Simulation summary

Within Stillinger-Weber (force field), ordered Cd₀.₅Hg₀.₅S₀.₂₅Se₀.₂₅Te₀.₅ (Pmm2) is found to have a Hill shear modulus of 20.42 GPa, a Hill-averaged Young's modulus of 53.79 GPa, a Poisson's ratio ν_H in the Hill approximation of 0.317, an isotropic aggregate V_P of 3.326 km s⁻¹, a shear sound speed (polycrystalline) of 1.722 km s⁻¹ and a Debye temperature from elastic wave velocities of 184.9 K.